DFT results

Within r²SCAN, the coincidence interface of Ru(0001) with Ta-terminated WC-type TaN(0001) (matched at 16:13 surface cells, rotated by 13.9°, TaN strained by 2.2% and 2.2%) (remark: an idealized interface) is found to have a shortest Ru-N distance across the interface of 3.73 Å and a shortest Ru-Ta distance across the interface of 2.50 Å.